Simulation summary

- amorphous InGaZnO_x (In/Ga/Zn molar ratio 1/2/1), Ga atom (bonded to 4 O at 1.80 to 1.93 Å) (the higher in coupling of 2 such), quenched, defect-free, sample ID 3: LAK on r²SCAN geometries (remark: such values missed their lab check; a learned potential made the glass) NQCC C_Q for Ga-71 16.9 MHz
- corundum (Al2O3), V_O–C_Al complex, charge +1, C1 symmetry, local vibrational mode: the highest of 2, mainly a stretch of O-C: r2SCAN proportion of the vibrational mode's kinetic energy localised on the carbon of the defect 0.60, fraction of the mode's kinetic energy on one O atom 1.33 Å from the defect C atom 0.31, fraction of the mode's kinetic energy on one O atom 1.35 Å from the defect C atom 0.06, tilt of the defect C atom's oscillation direction away from the c-axis 89 degrees
- Ruddlesden-Popper Sr3Ti2O7 with 4 Ba for Sr in 2 formula units, lowest arrangement found, stress-free, space group Fmm2, the ideal Ruddlesden-Popper cell's axes a ≤ b: PBEsol (remark: not checked against measurements; functionals disagree on whether it's polar; includes local shifts around the defects) mean polar off-centring of titanium along the a axis 0.057 Å, avg. Ti polar shift ∥ b 0.057 Å, average polar displacement of Ti along c 0.000 Å
- bare W(110) surface, HfCl4 adsorbed on a full inhibitor layer of diethyl sulfide (bound by Et2S → C2H5S* + C2H5*; 2.7 per nm²), surface cell area 1.48 nm²: r²SCAN+rVV10 shortest chlorine–hydrogen distance, from the molecule to an inhibitor 2.84 Å, precursor Hf height relative to the top of the undisturbed layer (highest heavy atom) 2.0 Å, q_Bader of the adsorbed molecule -0.06 e
- wurtzite GaN co-doped with Be (16.7% of cation sites) and Sn (16.7% of cation sites), fully relaxed, one Ga32Be8Sn8N48 SQS, uniform switching through the layered hexagonal (P6_3/mmc) structure: PBEsol (remark: not checked against measurements) ferroelectric switching barrier 381.7 meV per formula unit, relative energy of the reversed state (initial state = 0, dopants not redistributed) 0.7 meV per formula unit, spontaneous polarization Ps (half the switched charge along c) 133.5 μC/cm²
- HCl adsorbed on bare bixbyite In2O3(111), coverage 0.56 per nm², intact: RPA@PBEsol//r²SCAN+rVV10 (remark: not checked against measurements; at best metastable, as a reacted form is lower in r2SCAN+rVV10) adsorption energy E_ads (negative = exothermic) -0.26 eV
- Mo (Im-3m, #229), tensile axis ∥ [100], all other σij = 0: r2SCAN length of the most stretched Mo–Mo bond at 0% tensile strain 3.151 Å, length of the most stretched Mo–Mo bond at 1% tensile strain 3.183 Å, length of the most stretched Mo–Mo bond at 2.5% tensile strain 3.230 Å, length of the most stretched Mo–Mo bond at 5% tensile strain 3.309 Å, length of the most stretched Mo–Mo bond at 7.5% tensile strain 3.388 Å, length of the most stretched Mo–Mo bond at 10% tensile strain 3.467 Å
- otherwise H-terminated Si(001)-2×1, band of the twist of SiH2 bonded to Cl and Si (one mode per cell) at the reacting site after the step SiH2Cl2(g) → SiH2Cl* + Cl* (at the two atoms of one dimer (bare Si and bare Si)), 2.4 nm² surface cell: rev-vdW-DF2 (remark: not checked against measurements; the product may have lower forms) surface-normal component of the infrared intensity per cell 0.0 km/mol
- gas-phase dissociative electron attachment e⁻ + WOCl4(PMe3) → WCl4(PMe3)⁻ + O: ωB97M-V//ωB97X-D3(BJ) (remark: not checked against measurements) thermochemical reaction threshold ΔE(0 K) 3.08 eV
- Cu (Fm-3m, #225), interstitial O paired with Ag substituting for Cu, 4.03 Å pair in a 108-site cell, 1 host atom common to both first shells, O–Cu coordination number 6: PBEsol on rescaled r²SCAN geometries (remark: not checked against measurements) binding energy Eb (positive values indicate an attractive interaction) 0.004 eV
- AlN(0001) with 75% of the top-layer Al atoms terminated by NH2 and 25% by NH3, etch step *Al + *NH2 + HF(g) → *Al-F + NH3(g) (HF turning NH2 into NH3), cell area 1.00 nm²: rev-vdW-DF2//r²SCAN+rVV10 (remark: not checked against measurements; a higher saddle may lie on the way; the polar slab has an unscreened field; the saddle covers only a later part of the step; the saddle covers only part of the step) activation energy of the reverse reaction starting from the adsorbed products 1.14 eV
- pristine Ru(0001), surface Ru atom (bonded to H and 9 Ru, and to Si of the adsorbate; 0.1 Å above the adsorbate-free surface's top heavy atom) beside reacted SiH2 (split into SiH (on Ru) and H (on Ru)), adsorption density 0.99 nm⁻²: r²SCAN+rVV10 (remark: other products may be lower) ruthenium–hydrogen bond length 1.81 Å, d_min(Ru–Ru) 2.62 Å, longest Ru–Ru bond length 2.83 Å, bond length between surface Ru and adsorbate Si 2.37 Å
- Al3Sc (Pm-3m, #221), vacancy-assisted Mo migration, substitutional on the Al site, paired with V_Al: r2SCAN q_Bader(Mo) at the transition state -1.38 e, magnetic moment of Mo at the transition state 0.48 Bohr magnetons, transition-state relaxation volume -0.9 Å^3, closest Mo-Al contact in the saddle-point configuration 2.53 Å, closest Mo-Sc contact in the saddle-point configuration 2.74 Å
- a-InGaZnO4 (low density, 5.53 g/cc), In atom (bonded to 5 O; 3.88 Å from the defect) at an O vacancy holding one H (charge +1; as H on metal; the missing O was bonded to 1 In, 1 Ga and 1 Zn; nearest metals Ga at 1.7 Å, Zn at 2.0 Å, In at 2.3 Å, Ga at 2.8 Å and Ga at 3.3 Å): HSE06 on r²SCAN geometries (remark: such values missed their lab check, which had only other elements; a learned potential made the glass; includes a lasting rearrangement of the glass) C_Q (e²qQ/h) of ¹¹⁵In 226 MHz
- MeSH adsorbed on bare Co(0001), adsorbed without dissociation, 1.19/nm²: r²SCAN+rVV10 (remark: at best metastable, as a reacted form is lower in r2SCAN+rVV10) adsorption-induced deformation energy of the surface 0.13 eV, E_def(adsorbate) 0.02 eV, ΔE_int of the deformed adsorbate and slab -1.47 eV, nonlocal vdW term of the adsorption energy -0.32 eV, ΔE_ZPE on adsorption 0.04 eV, highest harmonic ν̃ of the adsorbate 3147 cm-1
- quartz (SiO2) (P3221, #154), Pd_Si, most favourable atomic arrangement for each defect charge: r2SCAN (remark: the supercell may bias an open shell's anisotropy; not checked against measurements) lowest principal value of the elastic dipole tensor for q = -1, EF = E_VBM (positive = expansive) 1.5 eV, middle of the three eigenvalues of the elastic dipole P, charge state q = -1, Fermi level pinned at the VBM, P > 0 for expansion 2.1 eV, maximum principal elastic dipole, charge -1, EF − E_VBM = 0 (positive for expansion) 7.3 eV
- fluorinated MgO(111), with 13.1 bridging F per nm², after replacing 6.6 O per nm² by 2 F each, 0.92 nm² cell: r²SCAN+rVV10 (remark: a rebuilt layer, which a real surface needn't reach) ΔV_vac relative to the unmodified surface, referenced to the bulk-like potential in the slab interior 0.53 eV
- clean cubic TaN(100) in a distorted geometry, O atom (in OH; bonded to H, and to Ta of the surface; donating an H bond to O; one of 2 alike) of reacted H2O2 (split into 2 × OH (on Ta)), adsorption density 0.65 nm⁻²: r²SCAN ΔSCF on r²SCAN+rVV10 geometries (remark: not checked against measurements; the thin slab distorts; the surface is metastable, as it has a lower form; the slab is probably too thin, so it may be 0.4 eV off; other products may be lower) O 1s binding energy shift vs. O bound to H and O in gaseous H2O2, after adding the work function of the adsorbate-free surface -6.61 eV, initial-state part of the O 1s shift (relative to O bonded to H and O in gaseous H2O2, after adding the adsorbate-free surface's work function) -2.66 eV, final-state (screening) part of the O 1s shift (relative to O bonded to H and O in gaseous H2O2, after adding the adsorbate-free surface's work function) -3.95 eV
- GeH3-H + HO2⁻ reaction (Ge–H oxidation in water), single-step oxidation in 1 M etchant, 3 extra water molecules treated explicitly: ωB97M-V/C-PCM//B3LYP-D4 (remark: this method missed its lab check; probably too high, as this functional overestimates saddles with a long O-O bond) Gibbs energy of the transition state relative to the separated reactants (Ge-O forms, H-O forms, Ge-H breaks, O-O breaks and H transfer, 25 °C) 146.9 kJ/mol
- gas-phase reaction e + SnCl4(PH3) → SnCl3(PH3) + Cl⁺ + 2e: ωB97M-V//ωB97X-D3(BJ) (remark: not checked against measurements) thermochemical reaction threshold ΔE(0 K) 16.46 eV
- amorphous GaZnO_x (Ga/Zn = 1/5), Zn atom (bonded to 4 O; 3.70 Å from the defect) at an O vacancy (charge +2; the missing O was bonded to 4 Zn; nearest metals Zn at 2.4 Å, Zn at 2.5 Å, Zn at 2.5 Å, Zn at 2.7 Å and Zn at 3.6 Å): HSE06 on r²SCAN geometries (remark: such values missed their lab check; a learned potential made the glass) C_Q(⁶⁷Zn) 19.8 MHz
- the reaction RhCl(CO)2* + Al* → Rh(CO)2* + AlCl* on Al/Rh-terminated RhAl(110): harmonic transition-state theory on rev-vdW-DF2 (remark: this method missed its lab check on barriers; close to its periodic image, so may depend on the cell's size) log10 of the forward reaction rate per site in s⁻¹ at unit coverages and 200 °C 10.3, log10 of the forward reaction rate per site in s⁻¹ at unit coverages and 300 °C 10.9, log10 of the forward reaction rate per site in s⁻¹ at unit coverages and 400 °C 11.3, 300 °C reverse rate constant per site at unit coverages, log10(k/s⁻¹) -3.1
- Si0.5Ge0.5(100)-(2×1) with the dangling bond of each dimer atom saturated by one H, full inhibitor layer of (dimethylamino)trimethylsilane (bound by SiMe3(NMe2) + H* → SiC3H9* + C2H7N), supercell area 1.22 nm², surface density 2.4 molecules per nm²: r²SCAN+rVV10 (remark: this layer may not form) average length of the Si–Ge bonds anchoring the molecules to the surface 2.40 Å, mean Bader charge of the largest adsorbed fragment of a molecule 0.28 e, Δμz of the cell relative to the uninhibited surface, with z along the outward normal and positive meaning positive end outward 0.51 e Å
- a-Si3N4 surface at coverages of 4.3 nm⁻² for NH2 and 4.3 nm⁻² for NH, surface N atom (bonded to 2 H and Si, and to Hf of the adsorbate; 0.1 Å above the adsorbate-free surface's top heavy atom) beside intact adsorbed Hf(OMe)4, adsorption density 0.86 nm⁻²: r²SCAN ΔSCF on r²SCAN+rVV10 geometries (remark: its lab check passed, but had no case like this; one small patch, and a learned potential made the glass; the surface is metastable, as it has a lower form) EB(N 1s) (adsorbate-free surface E_vac = 0, calibrated to one experimental line) 403.41 eV, N 1s relative binding energy (substrate line set to zero) 2.39 eV, initial-state term of ΔEB(N 1s) relative to the substrate line 1.62 eV, final-state relaxation term in BE(N 1s) − BE(substrate N 1s) 0.77 eV
- the gas-phase ion-pair formation e⁻ + FeO → Fe⁺ + O⁻ + e⁻: CCSD(T)//ωB97X-D3(BJ) (remark: not checked against measurements; some of this molecule's thresholds have a large triples correction; a ground state's spin is unsure) thermochemical reaction threshold ΔE(0 K) 10.54 eV
- dissociation of adsorbed SiI into adsorbed I and Si on the Si-terminated PtSi(011) surface (lattice parameters b < a < c): harmonic transition-state theory on r²SCAN+rVV10//rev-vdW-DF2 (remark: the same calculation in rev-vdW-DF2 missed its lab check on barriers) log10(kf/s⁻¹) at 200 °C 11.4, log10(kf/s⁻¹) at 300 °C 11.6, log10(kf/s⁻¹) at 400 °C 11.7, 300 °C reverse rate constant per site at unit coverages, log10(k/s⁻¹) 7.3
- wurtzite AlN with Mg on 16.7% of the cation sites and Sn on 16.7% of the cation sites, stress-free, one quasi-random Al32Mg8Sn8N48 cell, single domain: r²SCAN+rVV10 clamped-ion e33 -0.43 C/m², ion-relaxation contribution to e33 1.99 C/m², clamped-ion elastic constant C33 419 GPa
- amorphous Zr2Al2O7, reaction Al-O + HF → Al-F + H-O of one molecule with one Al-O bond, at one 1.85 Å bond picked as typical, with the attacked Al bonded to 6 O, and the leaving O to 2 Al and 1 Zr at angles of 111° and 114° to the bond: PBE0-D3(BJ) on r²SCAN+rVV10 geometries (remark: a learned potential made the glass; the molecule falls apart with no barrier; the attacked bond doesn't fully break) calculated product-state energy gap of the cell at the Gamma point 5.95 eV
- fragmentation of an isolated Mn(OH)2 molecule into Mn(OH)⁻ and OH upon electron attachment: PBE0-D3(BJ)//ωB97X-D3(BJ) (remark: not checked against measurements) thermochemical reaction threshold ΔE(0 K) 3.42 eV
- gas-phase dissociative ionization e⁻ + Si(vinyl)Cl → SiCl⁺ + C2H3 + 2 e⁻: B2GP-PLYP-D3(BJ)//ωB97X-D3(BJ) (remark: not checked against measurements) thermochemical reaction threshold ΔE(0 K) 10.87 eV
- gas-phase ion-pair formation e⁻ + TaCl4(OSiMe3) → TaCl3(OSiMe3)⁺ + Cl⁻ + e⁻: B2GP-PLYP-D3(BJ)//ωB97X-D3(BJ) (remark: not checked against measurements) thermochemical reaction threshold ΔE(0 K) 6.60 eV
- adlayer of OH on the Al termination of Al3Ti(110), supercell area of 1.4 nm²: RPBE//rev-vdW-DF2 (remark: not checked against measurements; the surface itself rearranges; lies above a mixture of thinner and denser layers in rev-vdW-DF2) average formation energy per adsorbed species at 6.4 per square nanometre, relative to H2O and H2 in the gas phase -0.94 eV, average formation energy per adsorbed species at 8.6 per square nanometre, relative to H2O and H2 in the gas phase -0.97 eV